Simulation summary

Calculations on an isolated pair of neutral B and Se atoms (lowest electronic state found, the interaction energy over the bare nuclei's repulsion) with scalar-relativistic r2SCAN (remark: not checked against measurements) yield a screening function at an interatomic distance of 0.8 Å of 0.0266, a screening function at an interatomic distance of 0.9 Å of 0.0188, a screening function at an interatomic distance of 1 Å of 0.0125, a screening function at an interatomic distance of 1.1 Å of 0.00758, a screening function at an interatomic distance of 1.2 Å of 0.00377 and a screening function at an interatomic distance of 1.3 Å of 0.000971.
Calculations on an isolated system of one neutral boron atom and one neutral platinum atom (Φ = V/VC, with VC the bare-nucleus Coulomb repulsion, lowest electronic state found) with scalar-relativistic r2SCAN (remark: not checked against measurements; lacks spin-orbit coupling, which matters here) yield a screening function at an interatomic distance of 1.4 Å of -0.000533 and a screening function at an interatomic distance of 1.5 Å of -0.00116.
With scalar-relativistic r2SCAN, we obtain for an isolated system of one neutral chlorine atom and one neutral cesium atom (Φ = V/VC, with VC the bare-nucleus Coulomb repulsion, lowest electronic state found) (remark: not checked against measurements) a screening function at an interatomic distance of 0.25 Å of 0.179, a screening function at an interatomic distance of 0.3 Å of 0.142, a screening function at an interatomic distance of 0.35 Å of 0.111, a screening function at an interatomic distance of 0.4 Å of 0.0895, a screening function at an interatomic distance of 0.45 Å of 0.0733 and a screening function at an interatomic distance of 0.5 Å of 0.0612.
Calculations on an isolated system of one neutral indium atom and one neutral antimony atom (Φ = V/VC, with VC the bare-nucleus Coulomb repulsion, lowest electronic state found) with scalar-relativistic r2SCAN (remark: not checked against measurements) yield a screening function at an interatomic distance of 2.4 Å of -7.35e-05 and a screening function at an interatomic distance of 2.6 Å of -0.000111.
With scalar-relativistic r2SCAN, we obtain for an isolated system of one neutral xenon atom and one neutral tantalum atom (Φ = V/VC, with VC the bare-nucleus Coulomb repulsion, lowest electronic state found) (remark: not checked against measurements) a screening function at an interatomic distance of 0.9 Å of 0.00771, a screening function at an interatomic distance of 1 Å of 0.00554 and a screening function at an interatomic distance of 1.1 Å of 0.00402.
Calculations on an isolated pair of neutral S and K atoms (lowest electronic state found, the interaction energy over the bare nuclei's repulsion) with scalar-relativistic r2SCAN (remark: not checked against measurements) yield a screening function at an interatomic distance of 0.15 Å of 0.366, a screening function at an interatomic distance of 0.2 Å of 0.280, a screening function at an interatomic distance of 0.25 Å of 0.223, a screening function at an interatomic distance of 0.3 Å of 0.185, a screening function at an interatomic distance of 0.35 Å of 0.150 and a screening function at an interatomic distance of 0.4 Å of 0.121.
Calculations on an isolated pair of neutral La and W atoms (lowest electronic state found, the interaction energy over the bare nuclei's repulsion) with scalar-relativistic r2SCAN (remark: not checked against measurements; r2SCAN's free La atom has a configuration that isn't the lowest in CCSD(T); lacks spin-orbit coupling, which matters here) yield a screening function at an interatomic distance of 1.1 Å of 0.00348, a screening function at an interatomic distance of 1.2 Å of 0.00240, a screening function at an interatomic distance of 1.3 Å of 0.00163, a screening function at an interatomic distance of 1.4 Å of 0.00108, a screening function at an interatomic distance of 1.5 Å of 0.000693 and a screening function at an interatomic distance of 1.6 Å of 0.000417.
Calculations on an isolated pair of neutral C and Ru atoms (lowest electronic state found, the interaction energy over the bare nuclei's repulsion) with scalar-relativistic r2SCAN (remark: not checked against measurements) yield a screening function at an interatomic distance of 1 Å of 0.00665, a screening function at an interatomic distance of 1.1 Å of 0.00311, a screening function at an interatomic distance of 1.2 Å of 0.000778, a screening function at an interatomic distance of 1.3 Å of -0.000751 and a screening function at an interatomic distance of 1.4 Å of -0.00172.
With scalar-relativistic r2SCAN, we obtain for an isolated system of one neutral iodine atom and one neutral rhenium atom (Φ = V/VC, with VC the bare-nucleus Coulomb repulsion, lowest electronic state found) (remark: not checked against measurements) a screening function at an interatomic distance of 0.9 Å of 0.00778, a screening function at an interatomic distance of 1 Å of 0.00552 and a screening function at an interatomic distance of 1.1 Å of 0.00394.
With scalar-relativistic r2SCAN, we obtain for an isolated system of one neutral vanadium atom and one neutral strontium atom (Φ = V/VC, with VC the bare-nucleus Coulomb repulsion, lowest electronic state found) (remark: not checked against measurements) a screening function at an interatomic distance of 0.25 Å of 0.182, a screening function at an interatomic distance of 0.3 Å of 0.144, a screening function at an interatomic distance of 0.35 Å of 0.115, a screening function at an interatomic distance of 0.4 Å of 0.0902, a screening function at an interatomic distance of 0.45 Å of 0.0721 and a screening function at an interatomic distance of 0.5 Å of 0.0589.
Calculations on an isolated pair of neutral Ca and Pb atoms (lowest electronic state found, the interaction energy over the bare nuclei's repulsion) with scalar-relativistic r2SCAN (remark: not checked against measurements) yield a screening function at an interatomic distance of 0.3 Å of 0.119, a screening function at an interatomic distance of 0.35 Å of 0.0933, a screening function at an interatomic distance of 0.4 Å of 0.0736, a screening function at an interatomic distance of 0.45 Å of 0.0587, a screening function at an interatomic distance of 0.5 Å of 0.0477 and a screening function at an interatomic distance of 0.6 Å of 0.0326.
Calculations on an isolated system of one neutral titanium atom and one neutral lanthanum atom (Φ = V/VC, with VC the bare-nucleus Coulomb repulsion, lowest electronic state found) with scalar-relativistic r2SCAN (remark: not checked against measurements; r2SCAN's free Ti atom has a configuration that isn't the lowest in CCSD(T); r2SCAN's free La atom has a configuration that isn't the lowest in CCSD(T)) yield a screening function at an interatomic distance of 1.6 Å of 0.000890, a screening function at an interatomic distance of 1.8 Å of 0.000217, a screening function at an interatomic distance of 2 Å of -8.52e-05 and a screening function at an interatomic distance of 2.2 Å of -0.000207.
Calculations on an isolated system of one neutral selenium atom and one neutral strontium atom (Φ = V/VC, with VC the bare-nucleus Coulomb repulsion, lowest electronic state found) with scalar-relativistic r2SCAN (remark: not checked against measurements) yield a screening function at an interatomic distance of 0.3 Å of 0.133, a screening function at an interatomic distance of 0.35 Å of 0.105, a screening function at an interatomic distance of 0.4 Å of 0.0832, a screening function at an interatomic distance of 0.45 Å of 0.0670, a screening function at an interatomic distance of 0.5 Å of 0.0553 and a screening function at an interatomic distance of 0.6 Å of 0.0363.
Calculations on an isolated pair of neutral B and Hg atoms (lowest electronic state found, the interaction energy over the bare nuclei's repulsion) with scalar-relativistic r2SCAN (remark: not checked against measurements) yield a screening function at an interatomic distance of 0.5 Å of 0.0569, a screening function at an interatomic distance of 0.6 Å of 0.0394, a screening function at an interatomic distance of 0.7 Å of 0.0270, a screening function at an interatomic distance of 0.8 Å of 0.0184, a screening function at an interatomic distance of 0.9 Å of 0.0126 and a screening function at an interatomic distance of 1 Å of 0.00876.
Calculations on an isolated system of one neutral rhenium atom and one neutral platinum atom (Φ = V/VC, with VC the bare-nucleus Coulomb repulsion, lowest electronic state found) with scalar-relativistic r2SCAN (remark: not checked against measurements; lacks spin-orbit coupling, which matters here) yield a screening function at an interatomic distance of 1.8 Å of 3.74e-05, a screening function at an interatomic distance of 2 Å of -6.47e-05 and a screening function at an interatomic distance of 2.2 Å of -0.000103.
Calculations on an isolated system of one neutral zinc atom and one neutral mercury atom (Φ = V/VC, with VC the bare-nucleus Coulomb repulsion, lowest electronic state found) with scalar-relativistic r2SCAN (remark: not checked against measurements) yield a screening function at an interatomic distance of 0.8 Å of 0.0117, a screening function at an interatomic distance of 0.9 Å of 0.00812, a screening function at an interatomic distance of 1 Å of 0.00573, a screening function at an interatomic distance of 1.1 Å of 0.00406, a screening function at an interatomic distance of 1.2 Å of 0.00285 and a screening function at an interatomic distance of 1.3 Å of 0.00199.
Calculations on an isolated pair of neutral Br and Sn atoms (lowest electronic state found, the interaction energy over the bare nuclei's repulsion) with scalar-relativistic r2SCAN (remark: not checked against measurements) yield a screening function at an interatomic distance of 2.2 Å of -0.000247.
With scalar-relativistic r2SCAN, we obtain for an isolated system of one neutral chlorine atom and one neutral lead atom (Φ = V/VC, with VC the bare-nucleus Coulomb repulsion, lowest electronic state found) (remark: not checked against measurements; lacks spin-orbit coupling, which matters here) a screening function at an interatomic distance of 1.6 Å of 0.000971, a screening function at an interatomic distance of 1.8 Å of 0.000245, a screening function at an interatomic distance of 2 Å of -0.000155 and a screening function at an interatomic distance of 2.2 Å of -0.000363.
With scalar-relativistic r2SCAN, we obtain for an isolated system of one neutral palladium atom and one neutral hafnium atom (Φ = V/VC, with VC the bare-nucleus Coulomb repulsion, lowest electronic state found) (remark: not checked against measurements; lacks spin-orbit coupling, which matters here) a screening function at an interatomic distance of 1.1 Å of 0.00313, a screening function at an interatomic distance of 1.2 Å of 0.00209, a screening function at an interatomic distance of 1.3 Å of 0.00137, a screening function at an interatomic distance of 1.4 Å of 0.000871, a screening function at an interatomic distance of 1.5 Å of 0.000523 and a screening function at an interatomic distance of 1.6 Å of 0.000284.
With scalar-relativistic r2SCAN, we obtain for an isolated system of one neutral silicon atom and one neutral tellurium atom (Φ = V/VC, with VC the bare-nucleus Coulomb repulsion, lowest electronic state found) (remark: not checked against measurements) a screening function at an interatomic distance of 2 Å of -0.000676.
With scalar-relativistic r2SCAN, we obtain for an isolated system of one neutral zinc atom and one neutral yttrium atom (Φ = V/VC, with VC the bare-nucleus Coulomb repulsion, lowest electronic state found) (remark: not checked against measurements) a screening function at an interatomic distance of 0.25 Å of 0.175, a screening function at an interatomic distance of 0.3 Å of 0.135, a screening function at an interatomic distance of 0.35 Å of 0.106, a screening function at an interatomic distance of 0.4 Å of 0.0844, a screening function at an interatomic distance of 0.45 Å of 0.0676 and a screening function at an interatomic distance of 0.5 Å of 0.0550.
With scalar-relativistic r2SCAN, we obtain for an isolated system of one neutral potassium atom and one neutral ruthenium atom (Φ = V/VC, with VC the bare-nucleus Coulomb repulsion, lowest electronic state found) (remark: not checked against measurements) a screening function at an interatomic distance of 1.2 Å of 0.00464, a screening function at an interatomic distance of 1.3 Å of 0.00325, a screening function at an interatomic distance of 1.4 Å of 0.00223, a screening function at an interatomic distance of 1.5 Å of 0.00146, a screening function at an interatomic distance of 1.6 Å of 0.000933 and a screening function at an interatomic distance of 1.8 Å of 0.000345.
Calculations on an isolated pair of neutral Li and Mo atoms (lowest electronic state found, the interaction energy over the bare nuclei's repulsion) with scalar-relativistic r2SCAN (remark: not checked against measurements) yield a screening function at an interatomic distance of 2.4 Å of -0.000699.
Calculations on an isolated pair of neutral Mo and Hf atoms (lowest electronic state found, the interaction energy over the bare nuclei's repulsion) with scalar-relativistic r2SCAN (remark: not checked against measurements; lacks spin-orbit coupling, which matters here) yield a screening function at an interatomic distance of 1.8 Å of 7.55e-06, a screening function at an interatomic distance of 2 Å of -9.58e-05 and a screening function at an interatomic distance of 2.2 Å of -0.000121.